{"formula": "SrCa2TeO6", "sg": "R-3", "xc": "DD-r2SCANH", "calculated VBM–CBM gap [eV]": 6.8}
{"formula": "Y2ScRh3Ni3In3", "sg": "Imm2", "case": "+1% biaxial strain in the (010) plane", "xc": "PET-OMAD-S (machine-learned potential)", "strain energy [meV/atom]": 1.918, "average of the two in-plane principal stresses (tension taken as positive) [GPa]": 1.803}
{"formula": "Ti2Rh", "sg": "I4/mmm", "case": "-3.6% biaxial strain in the (001) plane", "xc": "PBEsol", "average volume per atom [A^3/atom]": 14}
{"formula": "La5C", "sg": "R-3m", "xc": "r2SCAN", "remark": "without LO-TO splitting", "highest Γ-point phonon frequency [cm^-1]": 340}